Calculated properties

Crystal & Space group & System & Theory & Result \\
\hline
Suzuki phase Li₆MgBr₈ & - & (311) slab & r2SCAN & specific surface energy 0.3 J/m^2 \\
In2GeSe & I-42d & - & HSE06 & net magnetization 0.0 μ_B/atom \\
monoclinic Y₄Ga₂O & P2₁/m & - & Boltzmann equation in r²SCAN & average frequency-normalised phonon broadening at 300 K at the r2SCAN level 1.6 % \\
Ta4FeGe & P4/nbm & - & r2SCAN & average volume per atom 16 Å3/atom \\